formula  symmetry  theory  result
HfZrBiP  P63mc  r²SCAN  magnitude of e²qQ/h at the Zr site 5.39 MHz; frequency of the uppermost Zr NQR line 1.62 MHz; V_zz(Bi) -14.0 ×10²¹ V/m²; quadrupole asymmetry parameter for bismuth 0.00; magnitude of e²qQ/h at the Bi site 143 MHz; frequency of the uppermost Bi NQR line 23.8 MHz
C15H15NO6S  P-1  r2SCAN+rVV10  formation energy per atom -0.31 eV per atom
FeMnTi₂  Fm3̄m, #225  r²SCAN  shear modulus μ 46.5 GPa; E 110 GPa; ν 0.18; density 6.09 g/cm^3; bulk modulus of elasticity 57.0 GPa; A_U 0.06
Na3RhH4  Cmcm  r²SCAN  ⟨q_Bader⟩(Na) 0.82 e; ⟨q_Bader⟩(Rh) -0.45 e; ⟨q_Bader⟩(H) -0.50 e